freestanding (110)-oriented HfO₂ thin film 8 cation layers thick, cut from the ferroelectric orthorhombic Pca2_1 phase, polar c axis, 3 O adsorbed as peroxide per 36 Å² cell on each surface | r2SCAN+rVV10 (remark: not checked against measurements) | mean cation Bader charge in cation layer 7 (counted from the face with the higher vacuum level): 2.65 e | mean cation Bader charge in cation layer 8 (counted from the face with the higher vacuum level): 2.60 e